optB88-vdW predicts that beta-GaS (+3% [11-20] uniaxial strain, lateral dimensions fixed) (remark: without LO-TO splitting) has a highest phonon wavenumber at q = 0 (without LO–TO splitting) of 346 cm⁻¹. Experimentally, unstrained GaS (β, P63/mmc) has a highest zone-centre phonon of 360.7 cm⁻¹ (293 K, A1g, Raman-active modes, Raman scattering). rVV10 predicts that RuSe2 (space group C2/m) (shear strain of +1.2% between the [001] and [010] directions) (remark: without LO-TO splitting) has a highest phonon wavenumber at q = 0 (without LO–TO splitting) of 298 cm⁻¹. GGA-PBEsol gives LaCoRh (space group Imma) (remark: not the ground state; without LO-TO splitting) a highest phonon wavenumber at q = 0 (without LO–TO splitting) of 242 cm⁻¹. PET-OMAD-S+D3(BJ) (machine-learned potential) gives Sc2SnSe5 (space group P-1) (remark: without LO-TO splitting) a highest phonon wavenumber at q = 0 (without LO–TO splitting) of 273 cm⁻¹. SevenNet-0 (machine-learned potential) gives KSe8 (space group I-4m2) (remark: without LO-TO splitting) a highest phonon wavenumber at q = 0 (without LO–TO splitting) of 236 cm⁻¹. HSE predicts that MgIr2Sn2 (space group P-3m1) (+1.5% biaxial strain in the (11-20) plane) (remark: without LO-TO splitting) has a highest phonon wavenumber at q = 0 (without LO–TO splitting) of 306 cm⁻¹. GFN1-xTB (tight binding) predicts that PbSi3Ge4 (space group Pm) (remark: without LO-TO splitting) has a highest phonon wavenumber at q = 0 (without LO–TO splitting) of 414 cm⁻¹. EAM (force field) predicts that TiNi4 (space group I4/m) (remark: without LO-TO splitting) has a highest phonon wavenumber at q = 0 (without LO–TO splitting) of 326 cm⁻¹. HSE predicts that Nb5Mo3 (space group P4/mmm) (pressurized to 4.5 GPa) (remark: without LO-TO splitting) has a highest phonon wavenumber at q = 0 (without LO–TO splitting) of 267 cm⁻¹. r²SCAN gives Ag8CuNi (space group Cmmm) (-3% (001) biaxial strain) (remark: without LO-TO splitting) a highest phonon wavenumber at q = 0 (without LO–TO splitting) of 213 cm⁻¹. r²SCAN gives CsHF (space group C2/m) (+1.5% uniaxial strain along [100]) (remark: without LO-TO splitting) a highest phonon wavenumber at q = 0 (without LO–TO splitting) of 4233 cm⁻¹. GGA-PBEsol predicts that Ba4PBiO (space group I4mm) (remark: without LO-TO splitting) has a highest phonon wavenumber at q = 0 (without LO–TO splitting) of 290 cm⁻¹. r²SCAN predicts that Cu2Co2PtNi (space group P4/mmm) (-0.5% (001) biaxial strain) (remark: without LO-TO splitting) has a highest phonon wavenumber at q = 0 (without LO–TO splitting) of 274 cm⁻¹. r²SCAN predicts that InGa2As3 (space group C222) (remark: without LO-TO splitting) has a highest phonon wavenumber at q = 0 (without LO–TO splitting) of 255 cm⁻¹. GGA-PBEsol gives Ag4O3 (space group I4_1/amd) (cell parameters taken from Cu4O3) (remark: without LO-TO splitting) a highest phonon wavenumber at q = 0 (without LO–TO splitting) of 896 cm⁻¹. r2SCAN+rVV10 gives SnFBr (space group C2/m) (pressurized to 8 GPa) (remark: without LO-TO splitting) a highest phonon wavenumber at q = 0 (without LO–TO splitting) of 288 cm⁻¹.